First-principles data

FeB (Cmcm); r2SCAN; calculated density 6.88 g/cm^3; energy above the convex hull of competing phases -50 meV per atom; atomization energy per atom 5.68 eV per atom; density of states at the Fermi level 0.46 per eV per atom; vs measured: FeB (Pnma): density 6.75 g/cm³